| Formula | Symmetry | Method | min[E_CB2(k) − E_CB1(k)] for k near the CBM (HSE06, up to 5 eV) [eV] |
|---|---|---|---|
| CaY2O4 | Fd-3m | HSE06 | 0.04 |